Calculated properties

MS2 gives monoclinic K3Na3Cd3Sn2PbS12 (C2, #5) (remark: doubtful: it includes the strain energy of another functional's geometry) a mixing energy relative to KNaCdSnS4 and KNaCdPbS4 in the I-4 structure of 0.099 meV per atom.